Calculations on ordered In0.4Al0.6As0.6Sb0.4 (space group Imm2) (+1.5% biaxial strain parallel to (001), zero out-of-plane strain) with PBE0 yield a calculated smallest valence-to-conduction band gap at the same k-point of 1.556 eV.